Computed values

Crystal  Space group  System  Functional  Remark  Result
Ru(tmm)(CO)3* → Ru(CO)3* + tmm* on Ru(10-15) with 11.8 H per nm² preadsorbed  -  1.69 nm² cell, tmm: trimethylenemethane  r2SCAN+rVV10//rev-vdW-DF2  the same calculation in rev-vdW-DF2 missed its lab check on clean surfaces' barriers; the clean surface's value is doubtful  change in transition-state energy from the clean surface, with both energies relative to the gas 1.89 eV
amorphous In-Zn mixed oxide with a molar In-to-Zn ratio of 1:3  -  O atom (neighbours Zn at 1.91 Å (which has 3 O), Zn at 1.98 Å (4 O), Zn at 2.10 Å (4 O), In at 2.36 Å (5 O); 2.61 Å from the defect) at an O vacancy (charge 0; the missing O was bonded to 2 In and 2 Zn; nearest metals Zn at 1.8 Å, In at 2.2 Å, In at 2.2 Å, Zn at 2.4 Å and Zn at 3.1 Å), 1 eV broadening, energy scale calibrated to ZnO's measured peak  LAK with a full core hole on r2SCAN geometries  not checked against measurements; a learned potential made the glass; it may ionize in a larger cell  O K-edge absorption cross section at the 1st of 3 peaks 0.87 Mb; σ_abs at O K-edge peak 2 of 3 0.89 Mb; σ_peak (O K-edge XAS, peak 3 of 3) 0.56 Mb
Ga2O3 in the amorphous phase  -  Ga atom (bonded to 5 O; to 4 O without the defect; 3.44 Å from the defect) at interstitial H (charge -1; as H on metal; nearest metals Ga at 1.5 Å, Ga at 2.5 Å, Ga at 2.8 Å, Ga at 3.0 Å and Ga at 3.2 Å)  HSE06 on r2SCAN geometries  such values missed their lab check; a learned potential made the glass; usually not the lowest form at this charge; includes a lasting rearrangement of the glass  ⁷¹Ga quadrupole coupling C_Q (eQV_zz/h) 18.1 MHz
vanadium aluminium carbide  P63/mmc, no. 194  W diffusing interstitially  r2SCAN  a structure wasn't relaxed in its final electronic state  local magnetic moment on W in the transition state 0 μ_B; saddle-point relaxation volume 21.1 Å3; shortest W-Al interatomic distance at the saddle point 2.37 Å; shortest W-V interatomic distance at the saddle point 2.47 Å
clean GaN(10-10) surface  -  surface Ga atom (bonded to 3 N, and to O of the adsorbate; level with the adsorbate-free surface's top heavy atom; one of 2 alike) beside reacted HCOOH (split into CHO2 (on Ga) and H (on N)), coverage 1.01 per nm²  HSE06 ΔSCF on r2SCAN+rVV10 geometries  its lab check passed, but had no case like this; its calibration, in a metal, may not carry over; other products may be lower  Ga 2p3/2 core ionization energy (relative to the vacuum level of the surface with no adsorbate, calibrated using one experimental peak) 1121.79 eV
In_Zn-doped Zn2SnO4 (P4122) at 6.25% site fraction, 1.5×10²¹ In/cm³  -  periodic array of neutral dopants, site beside 6 O, at the undoped r2SCAN lattice, site symmetry 2, no spin-orbit coupling  LAK on r2SCAN geometries  the same calculation in HSE06 missed its lab check; another form is close in energy, and other methods may prefer it  E_F − E_V 3.578 eV; doping-induced increase in optical bandgap 1.310 eV; electron optical effective mass 0.466 m_e; Drude plasma frequency 2.14 eV
4H-carborundum  -  (Si_C–O_i) defect complex, on the quasi-cubic site of C, net spin 1 μB at charge +1 and 0 μB at charge 0  HSE06  one charge is never the lowest (negative U); such barriers missed their lab check, and real ones can be far lower  E_b,n (classical, CC diagram, q = +1 before capture) 0.58 eV; Marcus barrier for conduction-band electron capture by the +1 charge state 0.53 eV; Marcus barrier for hole capture in charge state 0 0.03 eV
Rh(acac)2* + O* → Rh(acac)* + CH3C(O)2CHC(CH3)O* on Rh(100)  -  acac: acetylacetonate  r2SCAN+rVV10//rev-vdW-DF2  this method puts whole depositions too far uphill  energy of reaction with all species adsorbed separately 0.48 eV
the reaction AlH3(N(CH3)3)* → AlH2(N(CH3)3)* + H* on Al/Ir-terminated IrAl(110) precovered with 2.9 PF3 per nm²  -  1.02 nm² cell  rev-vdW-DF2  this method missed its lab check on clean surfaces' barriers  E_a,app (from the gas-phase reactant) -3.10 eV; change in transition-state energy from the clean surface, with both energies relative to the gas 0.40 eV
Al2SiO5 glass  -  reaction Al-O + H2 → Al-H + H-O of one molecule with one Al-O bond, at one 1.76 Å bond picked as typical, with the attacked Al bonded to 4 O, and the leaving O to 3 Al at angles of 114° and 128° to the bond  rev-vdW-DF2 on r2SCAN+rVV10 geometries  barely checked against measurements; a learned potential made the glass; probably about 0.2 eV too low, to judge by coupled cluster on molecules; the search is unsure in glasses with a metal; the attacked bond doesn't fully break; a higher saddle may lie on the way  E(TS) − E(free molecule) − E(empty glass) 2.50 eV; activation energy relative to the molecule's lowest-energy state next to the bond 2.46 eV
gas-phase protolytic ligand exchange between RhCl(CO)2 and CH3C(O)OH forming Rh(CH3C(O)O)(CO)2 and HCl  -  -  ωB97X-D3(BJ)  -  distance between the newly bonded Rh and O atoms in the first product 2.09 Å; Mayer bond order (MBO) of the newly formed Rh–O bond in the first product 0.86; Hirshfeld charge q(Rh) in the first product 0.27 e; H-Cl distance (new bond, second product) 1.28 Å; BO_Mayer(H–Cl) of the new bond in product 2 0.99
ZnSnO3 glass  -  reaction Zn-O + H2O → Zn-OH + H-O of one molecule with one Zn-O bond, at one 2.01 Å bond picked for a low transition state, with the attacked Zn bonded to 4 O, and the leaving O to 2 Sn and 1 Zn at angles of 98° and 132° to the bond  transition-state theory on r2SCAN+rVV10  not checked against measurements; a learned potential made the glass; other bonds change too; may be several orders of magnitude too high; the search is unsure in glasses with a metal; no tunnelling or back reaction  log10(k/s⁻¹) at 25 °C, with the molecule already next to the bond 5.0